MS2 predicts that a 2D sheet of ordered InSe$_{0.5}$S$_{0.5}$ (biaxially strained in plane by -1.2%) has a computed band gap of 2.4 eV.
HSE06@PBE predicts that AlBP$_{2}$ (#38) has a computed band gap of 1.1 eV.